First-principles data

Calculations on a surface Ta atom (bonded to 10 Ta, and to Cl of the adsorbate; level with the adsorbate-free surface's top heavy atom; one of 4 alike) beside the adsorbed product of the step HfCl4 → HfCl3* + Cl* on bare Ta(110) surface (0.81 nm⁻² coverage) with r2SCAN+rVV10 (remark: the product may have lower forms) yield a shortest bond length Ta-Ta of 2.72 Å, a longest bond length Ta-Ta of 3.49 Å and a bond length Ta-Cl (to the adsorbate) of 2.52 Å.